Calculated properties

MACE-MPA-0 (machine-learned potential) run on TeSO₄ in #46 finished: Debye temperature from elastic constants = 281.8 K
r2SCAN+D3(BJ) run on AlBP2 in Pmn21, (100) surface, 12.1 Å film finished: surface energy σ = 0.77 J m-2